Task: estimate the an optimally tuned hybrid (PBE-based) result for La3SbSe3 [No. 9].
Answer: tuned fraction of short-range exact exchange 21.0 % and ⟨r²⟩ − ⟨r⟩² of the Wannier function used for tuning 5.38 Å²

Q: What does evGW0 from r2SCAN give for Sr2AlNbO6 [Fm-3m]?
A: The minimum direct band gap (evGW0) is 5.43 eV.

Q: What does PBE give for CsLiIr4Ge4 [P4/mmm]?
A: The volume per atom is 22 Å3/atom.

Q: What does PBE give for the NiCu2Zn (100) surface [No. 123] (nonmagnetic calculation)?
A: The surface formation energy is 1.6 J/m^2.

Task: estimate the vdW-DF-cx result for BeGeCl4 [P21/m].
Answer: computed monolayer E_g,dir − E_g 0.12 eV, monolayer ionization potential 6.80 eV, vacuum potential step across an isolated monolayer 0.00 eV, computed band gap shift of the free-standing single layer relative to the bulk -0.13 eV and isolated-layer net areal moment density m/A 0 μB per nm²

Q: What does r2SCAN give for the (102) surface of Ba2PtAg [P21/m]?
A: The workfunction is 2.5 eV.

Task: estimate the r2SCAN result for LiMgAlO3 [No. 44].
Answer: volumetric mass density 3.55 g/cm3 and cohesive energy (E_coh) 5.49 eV per atom

Q: What does r2SCAN give for interstitial H in HfTaAl4 [P63mc]?
A: The binding energy of a single interstitial H atom is -0.56 eV, the effective volume of one added hydrogen atom is 3.4 Å³ and the total magnetic moment of the cell with one extra H atom relative to the pristine cell is 0.00 Bohr magnetons.